{"compound": "ZrAsSe", "space_group": "P4/nmm", "method": "r²SCAN", "magnetization M [μ_B/atom]": 0.0}
{"compound": "Mg7Cd8GeSe8S8", "space_group": "Cm", "method": "HSEsol", "magnetization M [μ_B/atom]": 0.0}
{"compound": "tetragonal Na8TbPaMo8O32", "space_group": "I-4, #82", "method": "r²SCAN", "remark": "4f moments left out", "magnetization M [μ_B/atom]": 0.0}
{"compound": "monoclinic Sr23GeNb4O32", "space_group": "Cm, #8", "method": "r²SCAN", "magnetization M [μ_B/atom]": 0.0}
{"compound": "NaTaO2", "space_group": "P63/mmc", "method": "r²SCAN", "magnetization M [μ_B/atom]": 0.0}
{"compound": "orthorhombic Sc3PN", "space_group": "Cmcm, #63", "method": "r²SCAN+rVV10", "magnetization M [μ_B/atom]": 0.0}
{"compound": "LaMg6Ge2", "space_group": "C2/m", "method": "r²SCAN", "magnetization M [μ_B/atom]": 0.0}
{"compound": "tetragonal NaInS2", "space_group": "I-42d, #122", "method": "r²SCAN", "magnetization M [μ_B/atom]": 0.0}
{"compound": "orthorhombic BaPdTl", "space_group": "Pbcm, #57", "method": "r²SCAN", "magnetization M [μ_B/atom]": 0.0}
{"compound": "BaHo2FeS5", "space_group": "I4/mcm", "method": "r²SCAN", "remark": "4f moments left out; the magnetic order is undecided", "magnetization M [μ_B/atom]": 0.4}
{"compound": "triclinic Zn3AuGaS5", "space_group": "P1, #1", "method": "r²SCAN+rVV10", "magnetization M [μ_B/atom]": 0.0}
{"compound": "Ca8HoCr7F40", "space_group": "P-1", "method": "r²SCAN+U", "remark": "4f moments left out; the magnetic order is undecided", "magnetization M [μ_B/atom]": 0.1}
{"compound": "tetragonal Ba4Bi2O", "space_group": "I4mm, #107", "method": "r²SCAN+rVV10", "magnetization M [μ_B/atom]": 0.0}
{"compound": "Cu2HgSiTe4", "space_group": "I-42m", "method": "HSE06+D3", "magnetization M [μ_B/atom]": 0.0}
{"compound": "monoclinic CaNiSi2O6", "space_group": "C2/c, #15", "method": "HSE06", "magnetization M [μ_B/atom]": 0.0}
{"compound": "cubic CaIrGa3", "space_group": "Pm-3m, #221", "method": "r²SCAN", "magnetization M [μ_B/atom]": 0.0}
{"compound": "NiAsO4", "space_group": "I41md", "method": "r²SCANh", "magnetization M [μ_B/atom]": 0.2}
{"compound": "hexagonal MoNiP", "space_group": "P-62m, #189", "method": "r²SCAN", "magnetization M [μ_B/atom]": 0.0}
{"compound": "SrCa2V2O8", "space_group": "R-3", "method": "r²SCAN+U", "magnetization M [μ_B/atom]": 0.0}
{"compound": "orthorhombic BaRh5P2", "space_group": "Immm, #71", "method": "r²SCAN", "magnetization M [μ_B/atom]": 0.0}
{"compound": "rhombohedral Zr30AlSn18Si5", "space_group": "R-3m, #166", "method": "r²SCAN", "magnetization M [μ_B/atom]": 0.0}
{"compound": "Ba2Sr6Ni", "space_group": "Fm-3m", "method": "r²SCAN+rVV10", "remark": "the magnetic order is undecided", "magnetization M [μ_B/atom]": 0.0}
{"compound": "monoclinic Sb2POF13", "space_group": "P2_1/c, #14", "method": "r²SCAN+rVV10", "magnetization M [μ_B/atom]": 0.0}
{"compound": "orthorhombic TlMgBr3", "space_group": "Cmcm, #63", "method": "r²SCAN", "magnetization M [μ_B/atom]": 0.0}
{"compound": "tetragonal CaMg8Cu4", "space_group": "I4/mmm, #139", "method": "r²SCAN", "magnetization M [μ_B/atom]": 0.0}
{"compound": "triclinic Ti7Nb(CO3)16", "space_group": "P-1, #2", "method": "r²SCANh", "remark": "the magnetic order is undecided", "magnetization M [μ_B/atom]": 0.0}
{"compound": "monoclinic LiScW2O8", "space_group": "C2/c, #15", "method": "r²SCAN", "magnetization M [μ_B/atom]": 0.0}
{"compound": "monoclinic BiTeSe4", "space_group": "P2/m, #10", "method": "r²SCAN+D3", "magnetization M [μ_B/atom]": 0.0}
{"compound": "tetragonal Fe4Si", "space_group": "I4/m, #87", "method": "r²SCAN", "magnetization M [μ_B/atom]": 2.0}
{"compound": "triclinic TlI7", "space_group": "P-1, #2", "method": "r²SCAN+rVV10", "magnetization M [μ_B/atom]": 0.0}
{"compound": "Ca6HfO8", "space_group": "Fm-3m", "method": "r²SCAN", "magnetization M [μ_B/atom]": 0.0}
{"compound": "rhombohedral MgCdPo2", "space_group": "R3m, #160", "method": "r²SCAN+rVV10", "magnetization M [μ_B/atom]": 0.0}